optB88-vdW//r2SCAN+rVV10 gives the reaction SiH3(nBu) → SiH2(nBu)* + H* (with one of the surface's OH pulled off it and onto the Si in the product's settled form, so that the unit has no bond to the surface; SiH3(nBu) = butylsilane) on a-HfO2 with a surface OH coverage of 6.7 per nm² (1.19 nm² periodic slab model) (remark: r2SCAN+rVV10 missed its lab check on barriers; one patch of a glass that a learned potential made) an E_a from the adsorbed state of 1.10 eV and a ΔE‡ relative to the separated reactants of 0.14 eV.
rev-vdW-DF2//r2SCAN+rVV10 gives the reaction Ru(chd)(CO)2* + H2 → RuH(CO)2(chd·H)* (and then RuC8H10O2 leaves to the gas) on TiN(111), with a full layer of O in the places of the next N, and H on one O in three, carrying the product of Ru(chd)(CO)3 → Ru(chd)(CO)2* + CO (0.93 nm² periodic slab model) (remark: not checked against measurements; a higher saddle may lie on the way; an unconfirmed saddle) an E_a from the adsorbed state of 0.52 eV and a ΔE‡ relative to the separated reactants of 0.40 eV.